Relaxed structures from a DFT study of Ir on Si's site at the perfect screw dislocation in Si (Fd-3m)

They can include metastable forms and reference structures, such as a clean host or a free molecule. Learned potentials proposed many of the starting structures, and made any amorphous part.

The defect in the dipole's cell (IrSi575), relaxed in r2SCAN:
576
Lattice="20.3435 -18.8596 1.9249 19.8426 18.8596 -1.9245 0 0 15.3992" pbc="T T T"
Si 28.892 9.809 -0.954
Si 13.276 8.984 -0.711
Si 26.658 9.063 -0.737
Si 13.275 6.624 -0.636
Si 15.5 9.777 -0.559
Si 24.41 13.009 -0.576
Si 17.764 5.878 -0.464
Si 24.445 5.918 -0.532
Si 19.983 6.682 -0.451
Si 19.972 9.04 -0.496
Si 22.195 9.843 -0.536
Si 15.496 12.136 -0.53
Si 22.186 12.203 -0.485
Si 17.716 12.935 -0.45
Si 17.793 3.522 -0.321
Si 17.696 15.292 -0.318
Si 19.908 16.104 -0.293
Si 13.571 -0.452 0.048
Si 15.736 0.364 -0.029
Si 39.052 0.385 0.009
Si 19.845 18.457 -0.043
Si 5.592 0.441 0.081
Si 24.654 -3.504 0.391
Si 13.503 -2.812 0.361
Si 28.794 0.539 0.385
Si 5.484 2.786 0.359
Si 34.528 3.478 0.398
Si 26.875 -2.697 0.527
Si 32.317 2.658 0.532
Si 11.318 -3.703 0.644
Si 7.716 3.51 0.608
Si 11.306 -6.023 0.72
Si 7.709 5.885 0.701
Si 29.149 -6.663 0.829
Si 30.014 6.668 0.853
Si 30.021 9.027 0.926
Si 9.054 -6.69 1.044
Si 9.924 6.654 1.046
Si 9.925 9.018 0.962
Si 31.36 -5.879 1.159
Si 31.351 -3.501 1.224
Si 27.761 6.008 1.178
Si 12.159 9.768 1.178
Si 25.547 9.847 1.236
Si 12.204 2.68 1.348
Si 27.75 3.691 1.253
Si 14.407 5.851 1.337
Si 25.544 12.212 1.298
Si 6.761 -2.665 1.38
Si 16.631 6.647 1.437
Si 23.328 6.703 1.404
Si 16.623 9.005 1.383
Si 23.319 9.062 1.371
Si 18.845 9.806 1.429
Si 14.377 12.914 1.387
Si 4.541 -3.487 1.5
Si 33.583 -2.794 1.525
Si 25.57 2.792 1.538
Si 14.425 3.49 1.49
Si 21.107 5.902 1.48
Si 18.834 12.164 1.471
Si 21.053 12.967 1.463
Si 10.286 -0.549 1.605
Si 18.919 2.736 1.637
Si 21.131 3.544 1.615
Si 21.024 15.322 1.605
Si 33.507 -0.449 1.846
Si 23.341 -0.381 1.926
Si 2.192 0.415 1.908
Si 12.406 0.355 1.884
Si 18.992 0.384 1.904
Si 25.505 0.433 1.858
Si 35.719 0.359 1.927
Si 16.785 -0.43 1.954
Si 6.671 -0.34 2.03
Si 19.153 -16.123 2.183
Si 21.364 -15.307 2.203
Si 21.283 -3.539 2.207
Si 16.832 -2.784 2.186
Si 21.346 -12.951 2.334
Si 19.09 -6.699 2.339
Si 21.308 -5.894 2.348
Si 14.62 -3.589 2.291
Si 23.494 -2.724 2.251
Si 35.66 2.705 2.272
Si 4.358 3.574 2.285
Si 16.883 -12.218 2.377
Si 23.564 -12.148 2.408
Si 16.877 -9.86 2.427
Si 23.566 -9.79 2.439
Si 19.098 -9.056 2.383
Si 14.631 -5.945 2.422
Si 14.662 -13.021 2.471
Si 25.793 -6.626 2.509
Si 10.154 -2.774 2.513
Si 12.414 -9.094 2.626
Si 25.785 -8.982 2.575
Si 12.417 -6.744 2.632
Si 28.045 -3.489 2.567
Si 31.158 3.487 2.567
Si 28.029 -5.857 2.694
Si 8.811 2.867 2.655
Si 31.152 5.85 2.706
Si 8.707 0.561 2.932
Si 28.784 0.581 2.86
Si 28.893 9.828 2.904
Si 7.934 -5.869 3.036
Si 11.058 5.85 3.038
Si 32.505 -6.74 3.084
Si 28.906 2.888 3.099
Si 26.66 9.08 3.145
Si 7.945 -3.499 3.155
Si 30.258 -2.762 3.179
Si 11.06 3.483 3.182
Si 13.282 6.636 3.224
Si 26.659 6.727 3.158
Si 13.275 8.999 3.153
Si 24.44 5.931 3.33
Si 15.502 9.782 3.294
Si 22.193 9.834 3.312
Si 15.493 12.139 3.326
Si 24.408 12.996 3.264
Si 34.71 -3.589 3.441
Si 17.758 5.87 3.385
Si 19.98 6.674 3.396
Si 19.97 9.033 3.352
Si 22.186 12.193 3.361
Si 17.712 12.941 3.405
Si 36.923 -2.786 3.549
Si 3.39 -2.719 3.483
Si 15.566 2.702 3.474
Si 17.784 3.512 3.527
Si 24.456 3.576 3.459
Si 17.688 15.298 3.542
Si 22.246 2.768 3.564
Si 19.899 16.107 3.565
Si 26.76 -0.334 3.741
Si 3.233 -0.379 3.826
Si 36.884 -0.432 3.799
Si 15.614 0.358 3.833
Si 22.287 0.417 3.836
Si 39.085 0.383 3.844
Si 19.821 18.456 3.845
Si 13.386 -0.457 3.932
Si 20.101 -0.402 3.861
Si 5.4 0.435 3.902
Si 32.51 0.358 3.873
Si 22.491 -16.094 4.103
Si 18.032 -15.344 4.144
Si 17.952 -3.568 4.126
Si 20.163 -2.755 4.102
Si 30.391 -0.55 4.118
Si 24.64 -3.487 4.235
Si 13.492 -2.803 4.21
Si 5.468 2.794 4.212
Si 18.008 -12.987 4.281
Si 24.686 -12.932 4.335
Si 20.227 -12.18 4.27
Si 20.222 -9.822 4.31
Si 15.756 -6.726 4.335
Si 22.439 -6.658 4.297
Si 17.973 -5.924 4.258
Si 26.858 -2.667 4.35
Si 34.522 3.486 4.257
Si 13.54 -12.241 4.441
Si 15.758 -9.084 4.368
Si 22.443 -9.017 4.35
Si 24.661 -5.85 4.391
Si 32.302 2.682 4.4
Si 26.908 -12.15 4.505
Si 13.539 -9.888 4.506
Si 26.91 -9.795 4.515
Si 11.259 -3.526 4.46
Si 7.654 3.684 4.495
Si 11.267 -5.902 4.557
Si 7.667 6.003 4.567
Si 29.146 -6.685 4.68
Si 30.021 6.654 4.695
Si 29.138 -9.043 4.758
Si 9.927 9.024 4.813
Si 30.02 9.016 4.77
Si 9.05 -6.668 4.904
Si 9.92 6.666 4.891
Si 31.398 -6.019 4.996
Si 31.411 -3.699 5.046
Si 27.798 5.903 5.036
Si 27.807 3.537 5.124
Si 12.156 9.776 5.055
Si 25.532 9.872 5.092
Si 6.771 -2.698 5.2
Si 12.214 2.65 5.227
Si 14.407 5.837 5.19
Si 16.625 9.002 5.234
Si 23.314 9.065 5.226
Si 25.53 12.226 5.156
Si 14.375 12.915 5.247
Si 4.549 -3.505 5.338
Si 14.433 3.472 5.346
Si 21.1 5.905 5.333
Si 16.631 6.641 5.288
Si 23.319 6.706 5.262
Si 18.848 9.804 5.278
Si 18.84 12.163 5.319
Si 21.061 12.97 5.311
Si 33.594 -2.813 5.371
Si 25.583 2.787 5.384
Si 8.688 0.532 5.454
Si 18.913 2.737 5.488
Si 21.125 3.549 5.469
Si 21.037 15.328 5.45
Si 33.657 -0.456 5.713
Si 6.569 -0.373 5.734
Si 18.984 0.385 5.743
Si 25.671 0.44 5.675
Si 16.79 -0.431 5.764
Si 23.455 -0.372 5.765
Si 2.187 0.412 5.814
Si 35.822 0.356 5.779
Si 12.302 0.324 5.878
Si 19.165 -16.125 6.031
Si 16.829 -2.783 6.029
Si 21.375 -15.315 6.051
Si 14.617 -3.592 6.137
Si 21.288 -3.53 6.059
Si 23.502 -2.717 6.106
Si 35.673 2.697 6.116
Si 4.353 3.572 6.143
Si 21.353 -12.959 6.184
Si 16.883 -12.213 6.23
Si 19.099 -9.051 6.236
Si 19.094 -6.694 6.193
Si 21.313 -5.887 6.2
Si 14.663 -13.016 6.33
Si 23.571 -12.156 6.259
Si 16.879 -9.855 6.28
Si 23.564 -9.8 6.289
Si 14.632 -5.948 6.264
Si 12.408 -9.089 6.449
Si 25.79 -9.017 6.419
Si 12.409 -6.732 6.435
Si 25.785 -6.656 6.351
Si 28.005 -3.506 6.382
Si 8.82 2.756 6.362
Si 31.131 3.478 6.439
Si 28.008 -5.871 6.534
Si 10.164 -2.884 6.506
Si 30.367 -0.59 6.606
Si 31.139 5.847 6.56
Si 28.892 9.813 6.75
Si 10.267 -0.577 6.781
Si 7.918 -5.864 6.896
Si 30.255 -2.896 6.883
Si 11.041 5.848 6.882
Si 32.498 -6.73 6.985
Si 7.915 -3.498 7.035
Si 28.915 2.763 7.044
Si 11.028 3.48 7.004
Si 26.659 6.725 6.97
Si 13.279 8.976 7.004
Si 26.657 9.074 6.973
Si 13.276 6.618 7.071
Si 15.501 9.776 7.143
Si 24.411 13.008 7.127
Si 17.764 5.878 7.238
Si 24.445 5.922 7.176
Si 19.973 9.04 7.206
Si 22.195 9.843 7.166
Si 15.498 12.135 7.176
Si 22.187 12.203 7.216
Si 34.698 -3.59 7.303
Si 3.412 -2.721 7.325
Si 15.583 2.708 7.333
Si 24.465 3.564 7.311
Si 19.983 6.682 7.251
Si 17.718 12.935 7.252
Si 36.907 -2.784 7.412
Si 22.252 2.765 7.41
Si 17.794 3.522 7.382
Si 17.696 15.291 7.385
Si 19.907 16.104 7.407
Si 32.378 0.296 7.587
Si 3.368 -0.377 7.684
Si 20.108 -0.399 7.701
Si 26.673 -0.376 7.701
Si 36.835 -0.437 7.711
Si 15.737 0.365 7.675
Si 22.324 0.414 7.665
Si 39.033 0.38 7.724
Si 19.842 18.457 7.661
Si 13.572 -0.451 7.75
Si 5.593 0.441 7.782
Si 28.795 0.535 7.892
Si 22.484 -16.093 7.967
Si 18.038 -15.343 7.989
Si 17.949 -3.561 7.975
Si 20.162 -2.752 7.953
Si 18.012 -12.988 8.129
Si 20.229 -12.182 8.116
Si 22.437 -6.665 8.147
Si 17.968 -5.92 8.109
Si 24.639 -3.507 8.081
Si 13.505 -2.811 8.062
Si 5.484 2.786 8.06
Si 34.517 3.459 8.096
Si 24.686 -12.932 8.196
Si 20.222 -9.825 8.158
Si 15.753 -9.082 8.22
Si 22.442 -9.022 8.199
Si 15.749 -6.724 8.187
Si 24.658 -5.865 8.237
Si 26.855 -2.706 8.215
Si 32.301 2.63 8.22
Si 13.526 -12.233 8.293
Si 11.319 -3.702 8.345
Si 7.716 3.511 8.309
Si 26.901 -12.132 8.404
Si 13.525 -9.867 8.354
Si 26.905 -9.782 8.393
Si 11.307 -6.021 8.422
Si 7.709 5.886 8.402
Si 29.138 -6.678 8.525
Si 29.14 -9.038 8.609
Si 30.022 6.662 8.553
Si 30.024 9.023 8.626
Si 9.055 -6.687 8.746
Si 9.924 6.657 8.746
Si 9.924 9.022 8.664
Si 31.352 -5.909 8.859
Si 31.33 -3.541 8.922
Si 27.777 3.665 8.943
Si 27.775 5.988 8.875
Si 12.155 9.779 8.885
Si 25.548 9.848 8.944
Si 12.204 2.68 9.049
Si 14.408 5.85 9.042
Si 25.544 12.213 9.003
Si 6.762 -2.665 9.08
Si 16.631 6.647 9.138
Si 23.328 6.704 9.109
Si 16.623 9.005 9.085
Si 23.32 9.063 9.074
Si 18.845 9.807 9.129
Si 14.374 12.922 9.086
Si 4.543 -3.487 9.201
Si 33.558 -2.803 9.222
Si 25.594 2.785 9.241
Si 14.424 3.49 9.192
Si 21.108 5.902 9.183
Si 18.835 12.164 9.172
Si 21.054 12.968 9.163
Si 10.285 -0.549 9.304
Si 18.922 2.736 9.34
Si 21.135 3.544 9.321
Si 21.025 15.323 9.304
Si 33.374 -0.474 9.592
Si 23.412 -0.374 9.648
Si 35.628 0.337 9.643
Si 2.19 0.416 9.609
Si 12.405 0.355 9.584
Si 18.997 0.385 9.612
Si 25.606 0.429 9.595
Si 16.788 -0.43 9.658
Si 6.674 -0.339 9.729
Si 19.147 -16.127 9.89
Si 21.359 -15.311 9.906
Si 21.292 -3.535 9.909
Si 16.835 -2.784 9.888
Si 21.342 -12.955 10.037
Si 19.092 -6.699 10.04
Si 21.312 -5.892 10.05
Si 14.622 -3.589 9.992
Si 23.507 -2.724 9.957
Si 35.633 2.684 9.979
Si 4.359 3.576 9.986
Si 16.878 -12.226 10.077
Si 23.561 -12.152 10.11
Si 16.875 -9.865 10.127
Si 23.562 -9.794 10.14
Si 19.096 -9.058 10.084
Si 14.632 -5.945 10.123
Si 14.656 -13.035 10.169
Si 25.786 -6.634 10.207
Si 28.04 -3.506 10.229
Si 10.154 -2.773 10.213
Si 12.415 -9.095 10.327
Si 25.781 -8.987 10.274
Si 12.417 -6.745 10.333
Si 31.167 3.465 10.271
Si 28.018 -5.867 10.387
Si 28.994 0.5 10.377
Si 8.812 2.869 10.355
Si 31.157 5.833 10.403
Si 8.709 0.563 10.632
Si 28.895 9.823 10.605
Si 7.934 -5.869 10.738
Si 11.057 5.854 10.739
Si 32.497 -6.724 10.795
Si 30.209 -2.62 10.764
Si 28.935 2.812 10.769
Si 26.666 9.063 10.846
Si 7.945 -3.499 10.856
Si 11.06 3.486 10.882
Si 13.28 6.642 10.926
Si 26.672 6.703 10.86
Si 13.273 9.007 10.855
Si 24.447 5.924 11.03
Si 15.5 9.786 10.993
Si 22.192 9.836 11.012
Si 15.491 12.144 11.023
Si 24.408 12.998 10.965
Si 34.7 -3.58 11.141
Si 17.758 5.871 11.085
Si 19.978 6.676 11.096
Si 19.97 9.034 11.052
Si 22.186 12.195 11.062
Si 17.712 12.943 11.103
Si 36.915 -2.785 11.247
Si 3.392 -2.718 11.182
Si 15.566 2.701 11.173
Si 17.783 3.513 11.226
Si 24.471 3.568 11.16
Si 17.687 15.3 11.237
Si 22.259 2.764 11.265
Si 19.9 16.108 11.262
Si 3.238 -0.377 11.523
Si 26.926 -0.369 11.489
Si 36.855 -0.431 11.493
Si 15.609 0.357 11.531
Si 22.317 0.412 11.54
Si 39.066 0.382 11.538
Si 19.825 18.459 11.531
Si 13.383 -0.458 11.631
Si 20.121 -0.402 11.56
Si 32.223 0.218 11.649
Si 5.404 0.437 11.6
Si 22.491 -16.093 11.804
Si 18.01 -15.358 11.846
Si 17.958 -3.569 11.827
Si 20.17 -2.756 11.805
Si 24.654 -3.494 11.936
Si 13.49 -2.804 11.91
Si 5.471 2.796 11.911
Si 17.997 -12.999 11.983
Si 24.688 -12.929 12.036
Si 20.218 -12.187 11.971
Si 20.218 -9.828 12.011
Si 15.757 -6.729 12.035
Si 22.44 -6.662 11.999
Si 17.975 -5.925 11.959
Si 26.883 -2.702 12.049
Ir 30.118 -0.64 11.969
Si 34.472 3.438 11.958
Si 13.539 -12.251 12.14
Si 15.756 -9.088 12.069
Si 22.44 -9.021 12.051
Si 24.663 -5.855 12.093
Si 32.241 2.597 12.122
Si 26.911 -12.143 12.205
Si 13.539 -9.895 12.206
Si 26.914 -9.786 12.215
Si 11.258 -3.528 12.159
Si 7.657 3.688 12.194
Si 11.266 -5.904 12.257
Si 7.67 6.008 12.267
Si 29.149 -6.662 12.376
Si 30.024 6.637 12.394
Si 29.142 -9.025 12.458
Si 9.928 9.037 12.511
Si 30.02 9.004 12.468
Si 9.05 -6.672 12.604
Si 9.921 6.676 12.59
Si 31.381 -5.92 12.674
Si 31.38 -3.562 12.691
Si 27.814 5.851 12.73
Si 12.15 9.812 12.744
Si 27.837 3.467 12.827
Si 25.533 9.868 12.787
Si 6.771 -2.696 12.899
Si 12.214 2.65 12.925
Si 14.407 5.837 12.887
Si 16.624 9.004 12.931
Si 23.314 9.063 12.923
Si 25.53 12.223 12.854
Si 14.373 12.925 12.942
Si 4.549 -3.503 13.038
Si 14.432 3.472 13.044
Si 21.101 5.905 13.03
Si 16.63 6.643 12.986
Si 23.32 6.705 12.957
Si 18.847 9.806 12.977
Si 18.839 12.165 13.017
Si 21.06 12.971 13.01
Si 33.588 -2.789 13.07
Si 25.598 2.768 13.082
Si 21.036 15.329 13.149
Si 8.688 0.533 13.154
Si 18.913 2.737 13.183
Si 21.126 3.549 13.163
Si 6.569 -0.372 13.433
Si 33.62 -0.43 13.409
Si 18.979 0.383 13.431
Si 25.734 0.424 13.37
Si 16.786 -0.433 13.457
Si 23.496 -0.378 13.464
Si 2.19 0.414 13.506
Si 35.797 0.362 13.469
Si 12.3 0.324 13.577
Si 19.158 -16.127 13.729
Si 21.371 -15.316 13.749
Si 16.827 -2.785 13.727
Si 14.616 -3.595 13.835
Si 21.299 -3.532 13.762
Si 23.518 -2.722 13.808
Si 35.666 2.701 13.812
Si 4.355 3.574 13.841
Si 21.352 -12.959 13.882
Si 16.864 -12.233 13.931
Si 19.093 -9.059 13.936
Si 19.092 -6.699 13.893
Si 21.313 -5.89 13.901
Si 14.64 -13.05 14.031
Si 23.571 -12.154 13.958
Si 16.87 -9.869 13.98
Si 23.568 -9.796 13.988
Si 14.631 -5.951 13.963
Si 12.407 -9.096 14.149
Si 25.795 -9.01 14.119
Si 12.408 -6.736 14.134
Si 25.795 -6.646 14.054
Si 28.033 -3.487 14.092
Si 8.82 2.757 14.061
Si 28.02 -5.854 14.24
Si 10.162 -2.883 14.205
Si 31.113 3.464 14.152
Si 31.131 5.835 14.267
Si 30.377 -0.443 14.421
Si 10.266 -0.577 14.481
Si 7.917 -5.864 14.595
Si 30.266 -2.779 14.58
Si 11.041 5.85 14.579
Si 32.485 -6.682 14.661
Si 7.914 -3.498 14.734
Si 11.029 3.481 14.703
Si 26.661 6.711 14.653
Si 28.911 2.739 14.804
Si 34.697 -3.581 14.991
Si 3.411 -2.72 15.024
Si 15.582 2.708 15.03
Si 24.463 3.561 14.998
Si 36.91 -2.781 15.106
Si 22.248 2.762 15.103
Si 32.413 0.331 15.337
Si 22.304 0.408 15.335
Si 3.367 -0.376 15.38
Si 20.093 -0.403 15.384
Si 26.686 -0.369 15.433
Si 36.86 -0.43 15.38
Si 20.159 -2.755 15.648
Si 22.486 -16.091 15.663
Si 18.032 -15.342 15.686
Si 17.946 -3.564 15.672
Si 18.01 -12.987 15.827
Si 20.228 -12.181 15.814
Si 22.44 -6.663 15.847
Si 17.965 -5.923 15.807
Si 24.689 -12.929 15.895
Si 20.223 -9.825 15.857
Si 15.749 -9.087 15.918
Si 22.444 -9.02 15.898
Si 15.746 -6.727 15.885
Si 24.663 -5.862 15.938
Si 13.519 -12.242 15.994
Si 26.904 -12.127 16.103
Si 13.522 -9.874 16.052
Si 26.91 -9.775 16.093
Si 29.145 -9.028 16.311
